Formula  Case  Method  Remark  Relative energy ΔE (vs. monoclinic film) [meV per formula unit]
polar orthorhombic (Pca21) ZrO2 with Al on 12.5% of the cation sites and compensating vacancies on 3.12% of the O sites  clamped to the polar phase's (001) plane at +2% biaxial strain, in its own lowest orientation, one quasi-random Zr28Al4O62 cell  DFT (LDA)  not checked against measurements; the best-oriented polar phase is strongly distorted  32.7